At the r²SCAN+rVV10 level, a neutral Y atom on Al's site in H-covered AlN(0001)-2×2 with N adatoms (computational cell spanning 1.00 nm^2) shows a change in the cell's outward dipole (with Y in the top atomic layer (a covered site), from the slab with Y in the fifth atomic layer) of -0.33 e Å, a change in the cell's outward dipole (with Y in the top atomic layer (a site that bears an adatom), from the slab with Y in the fifth atomic layer) of 0.20 e Å and a change in the cell's outward dipole (with Y in the third atomic layer, from the slab with Y in the fifth atomic layer) of 0.07 e Å.